1. unsupported (100) nanosheet comprising 8 cationic layers of orthorhombic Pca21-HfO2, polar axis along c, clean surfaces: r2SCAN+rVV10 (remark: not checked against measurements) average net cation charge from Bader analysis in cation layer 1 from the surface, mean of both surfaces 2.58 e, average net cation charge from Bader analysis in cation layer 2 from the surface, mean of both surfaces 2.65 e, average net cation charge from Bader analysis in cation layer 3 from the surface, mean of both surfaces 2.66 e, average net cation charge from Bader analysis in cation layer 4 from the surface, mean of both surfaces 2.66 e
2. substrate-free Hf0.5Zr0.5O2 film 8 cation layers thick, cut parallel to the (112) plane of the tetragonal P42/nmc crystal, indexing cell: 3.6 × 3.6 × 5.2 Å, cation order: alternating Hf/Zr planes, adsorbates: none: r2SCAN+rVV10 (remark: not checked against measurements; the film left that phase as it relaxed, and what it became depends on the search) average net cation charge from Bader analysis in cation layer 1 from the surface, mean of both surfaces 2.59 e, average net cation charge from Bader analysis in cation layer 2 from the surface, mean of both surfaces 2.66 e, average net cation charge from Bader analysis in cation layer 3 from the surface, mean of both surfaces 2.67 e, average net cation charge from Bader analysis in cation layer 4 from the surface, mean of both surfaces 2.67 e